Formula	Case	Theory	Remark	Result
β-Si3N4(0001) with 6.0 OH and 6.0 NH per nm², carrying the product of Ru(chd)(CO)3 → Ru(chd)(CO)2* + CO	reaction Ru(chd)(CO)2* + H2 → Ru(chd)(CO)2(H2) (which leaves the surface), 1.50 nm² cell	rev-vdW-DF2//r2SCAN+rVV10	not checked against measurements; the reference surface relaxed to a lower form; the slab has a lower form	reaction barrier from the adsorbed state 0.42 eV; transition-state level, with the zero of energy at the separated reactants 0.35 eV; E(adsorbed products) − E(separated reactants) -0.20 eV; overall reaction energy, separated reactants to separated products 0.25 eV; energy of desorption of the volatile product 0.45 eV
clean tantalum (110) surface	tetrakis(dimethylamido)hafnium adsorbed, simulation cell cross-section 1.23 nm²	transition-state theory on r2SCAN+rVV10	-	molecular desorption activation energy from the local Arrhenius slope at 250 °C 3.48 eV; log10 of the frequency factor for molecular desorption in s⁻¹ at 250 °C 22.5; decadic logarithm of the molecular desorption rate constant in s⁻¹ at 150 °C -19.0; decadic logarithm of the molecular desorption rate constant in s⁻¹ at 250 °C -11.0; decadic logarithm of the molecular desorption rate constant in s⁻¹ at 350 °C -5.7; decadic logarithm of the molecular desorption rate constant in s⁻¹ at 450 °C -1.8
pristine cubic TaN(100), distorted	reaction MoO2Cl2 → MoO2Cl* + Cl* at a full inhibitor layer of aniline (bound by aniline → C6H6N* + ½ H2; 3.9 per nm²), less one molecule per cell,, simulation cell cross-section 1.54 nm²	rev-vdW-DF2//r2SCAN+rVV10	not checked against measurements; from a constrained structure, not a true saddle; its electronic state is in doubt; the ideal slab's distortion is peculiar to this cell	transition-state level, with the zero of energy at the separated reactants -4.43 eV; reaction barrier from the adsorbed state 0.70 eV; ETS(inhibited) − ETS(uninhibited), each at its best site 0.48 eV
a-Al2O3 slab with 7.2 surface OH per nm²	MoO2Br2 adsorbed on a full inhibitor layer of acetic acid (bound by AcOH + OH* → C2H3O2* + H2O; 5.4 per nm²), less one molecule per cell,, simulation cell cross-section 1.11 nm²	rev-vdW-DF2//r2SCAN+rVV10	not checked against measurements; one patch of a glass that a learned potential made; the reference layer relaxed to a lower form; the slab has a lower form	ΔE_ads for the molecularly adsorbed state (negative = stable) -0.86 eV
bare TiN(100) surface	H2 adsorbed on a full inhibitor layer of diethyl sulfide (bound by Et2S → C2H5S* + C2H5*; 2.2 per nm²), simulation cell cross-section 1.78 nm²	RPBE//r2SCAN+rVV10	r2SCAN+rVV10 missed its lab check on layers' densities and losses	ΔE_ads for the molecularly adsorbed state (negative = stable) 0.34 eV
amorphous HfO2 with 6.7 OH per nm²	HfCl4 adsorbed on a full inhibitor layer of benzoic acid (bound by PhCOOH + OH* → C7H5O2* + H2O; 5.0 per nm²), 1.19 nm² cell	ωB97M-V//r2SCAN+rVV10	not checked against measurements; one patch of a glass that a learned potential made	ΔE_ads for the molecularly adsorbed state (negative = stable) -0.49 eV
bare Cu(111)	tetrakis(dimethylamido)hafnium adsorbed on a full inhibitor layer of 1,3-diisopropylimidazol-2-ylidene (bound by IiPr → IiPr*; 1.3 per nm²), 1.48 nm² cell, gas at 10 Pa	transition-state theory on rev-vdW-DF2//r2SCAN+rVV10	not checked against measurements; with estimated vibrations	log10 of the equilibrium fractional coverage of the molecular (non-dissociated) precursor state at 250 °C, ignoring its reactions -9.1
Si(100)-(2×1), with one H on each dimer atom, carrying the product of Ru(PhEt)(Et-chd) → Ru(PhEt)* + Et-chd	reaction RuH(PhEt)* + H2 → RuH(H2)* + PhEt, 1.18 nm² periodic slab, gas held at 10 Pa	transition-state theory on rev-vdW-DF2//r2SCAN+rVV10	not checked against measurements; a lower path may exist; the precursor's own reaction is doubtful; the products lie above the transition state	Arrhenius activation energy at 250 °C, relative to the adsorbed state 1.30 eV; log10 of the surface reaction rate constant relative to the adsorbed state, k in s⁻¹, T = 250 °C -0.4; log10 of the reaction probability at 250 °C -13.7
wurtzite CoO(0001) with 5.7 bridging OH per nm² (a model of cobalt's native oxide)	reaction C3H9Si* + H2O → C3H10OSi + H* at a full inhibitor layer of (dimethylamino)trimethylsilane (bound by SiMe3(NMe2) + H* → SiC3H9* + C2H7N; 2.8 per nm²), 1.40 nm² cell, gas at 10 Pa	transition-state theory on HSE06-D3(BJ)//r2SCAN+rVV10	r2SCAN+rVV10 missed its lab check on layers' densities and losses; a higher saddle may lie on the way; a lower path may exist; includes a rearrangement of the surface; the saddle covers only part of the step; with estimated vibrations	common logarithm of the net per-site reaction rate in s⁻¹ at 150 °C, competition from other reactions ignored -11.1; common logarithm of the net per-site reaction rate in s⁻¹ at 250 °C, competition from other reactions ignored -9.0; common logarithm of the net per-site reaction rate in s⁻¹ at 350 °C, competition from other reactions ignored -7.5; common logarithm of the net per-site reaction rate in s⁻¹ at 450 °C, competition from other reactions ignored -6.4
amorphous MoO3 with 4.1 OH per nm² (a model of molybdenum's native oxide)	reaction [C5H4N]H* + HfCl4 → [C5H4N]HfCl3* + HCl at a full inhibitor layer of pyridine (bound by pyridine → C5H4N* + H*; 2.0 per nm²), 1.46 nm² cell	HSE06-D3(BJ)//r2SCAN+rVV10	not checked against measurements; a structure isn't fully relaxed; one patch of a glass that a learned potential made	overall reaction energy, separated reactants to separated products 0.41 eV
NiSi(010) without adsorbates, in the Pnma convention that takes b as the shortest axis	reaction MoO2Cl2 → MoOCl2* + O*, simulation cell cross-section 1.13 nm²	r2SCAN+rVV10	other bonds change too; the slab has a lower form	Bader atomic charge of the Si atom taking part in the reaction, at the transition state 1.14 e; Bader atomic charge of the Mo atom taking part in the reaction, at the transition state 1.20 e; Bader atomic charge of the O atom taking part in the reaction, at the transition state -1.39 e
Si0.5Ge0.5(100)-(2×1), with one H on each dimer atom	reaction Ru(dmbd)(CO)3 → Ru(dmbd)(CO)2* + CO (Ru(dmbd)(CO)3 = tricarbonyl(2,3-dimethylbutadiene)ruthenium), 1.22 nm² cell	HSE06-D3(BJ)//r2SCAN+rVV10	not checked against measurements; one random arrangement of the alloy	E(adsorbed products) − E(separated reactants) 0.09 eV; overall reaction energy, separated reactants to separated products 0.26 eV; energy of desorption of the volatile product 0.17 eV